DFT results

r2SCAN gives NiCoSi$_{4}$(101) (No. 123) (outermost layer 2 Si, subsurface CoNi) a work function of 5.00 eV.
r2SCAN gives SnLaO(100) (No. 129) (outermost layer half a layer of SnLaO, subsurface SnLaO) a work function of 2.85 eV.
PBE0 predicts that a hafnium vacancy defect paired with substitutional zirconium on the hafnium site in o-hafnium oxide (No. 29) (remark: Zr_Hf–v_Hf(0) has rearranged away from the named sites; the host may rearrange around Zr_Hf–v_Hf(0); Zr_Hf–v_Hf can rearrange into a lower defect; v_Hf(0) can rearrange into a lower defect; the host may rearrange around v_Hf(0); v_Hf can rearrange into a lower defect) has a pairing energy for $\mathrm{Zr_{Hf}}^{0}$ + $\mathrm{Vac_{Hf}}^{0}$ ⇌ ($\mathrm{Zr_{Hf}}$–$\mathrm{Vac_{Hf}}$)$^{0}$ (isolated defects minus complex) of 0.04 eV.
PBE0 predicts that substitutional silicon on the hafnium site paired with substitutional silicon on the hafnium site in ordered Hf$_{0.5}$Zr$_{0.5}$O$_{2}$ (No. 7) (alloy in an ordered configuration) (remark: some electrons of Si_Hf–Si_Hf(-2) may be the host's own) has a pairing energy for $\mathrm{Si_{Hf}}^{-1}$ + $\mathrm{Si_{Hf}}^{-1}$ ⇌ ($\mathrm{Si_{Hf}}$–$\mathrm{Si_{Hf}}$)$^{-2}$ (isolated defects minus complex) of 1.09 eV.
r2SCAN with HSE06 band edges predicts that substitutional lanthanum on the barium site in K2NiF4-type ZrBa$_{2}$O$_{4}$ (at the defect's most favorable μ limit) (remark: further charges may be stable) has a ΔE$_{f}$(q = +1) with the Fermi energy at the VBM of -3.58 eV and a ΔE$_{f}$(q = 0) with the Fermi energy at the VBM of 1.02 eV.
r2SCAN predicts that NiYC$_{2}$(011) (No. 38) (outermost layer half a layer of Y, subsurface C) has a work function of 2.08 eV.
HSE06 predicts that a tin vacancy defect paired with substitutional niobium on the tin site in cassiterite (tin dioxide) (remark: the host may rearrange around Nb_Sn–v_Sn(0); Nb_Sn–v_Sn can rearrange into a lower defect; the host may rearrange around v_Sn(-1); v_Sn can rearrange into a lower defect) has a pairing energy for $\mathrm{Nb_{Sn}}^{+1}$ + $\mathrm{Vac_{Sn}}^{-1}$ ⇌ ($\mathrm{Nb_{Sn}}$–$\mathrm{Vac_{Sn}}$)$^{0}$ (isolated defects minus complex) of 2.25 eV.
HSE06 predicts that a silver vacancy defect in AgNO$_{3}$ (silver nitrate) (No. 161) (remark: further charges may be stable) has a trap level E$_{t}$ − E$_{v}$ (0/-1) of 0.81 eV and a trap depth E$_{c}$ − E$_{t}$ (0/-1) of 2.77 eV.
r2SCAN+rVV10 gives a random alloy of V0.238Ti0.762Te2 (P-3m1) an average vanadium–tellurium nearest-neighbour (NN) separation of 2.75 angstrom and an average titanium–tellurium nearest-neighbour (NN) separation of 2.76 angstrom.
HSE06 predicts that Mg on Si's site next to N on O's site in alpha-quartz SiO2 (P3221) (remark: Mg_Si–N_O can rearrange into a lower defect) has a pairing energy for Fermi level in the middle of the gap (isolated defects minus complex) of 0.44 eV.
r2SCAN with HSE06 band edges predicts that Si vacancy in Be2SnSiAs4 (I-4) (in the growth that favours it most) (remark: further charges may be stable) has a ΔH$_{f}$ (E$_{F}$ = E$_{VBM}$ + E$_{g}$/2) of 1.63 eV.
r2SCAN with HSE06 band edges gives a magnesium vacancy defect in magnesium aluminate spinel (No. 227) a photoluminescence linewidth at room temperature for recombination of a conduction-band electron with the defect in charge state -1 of 0.82 eV.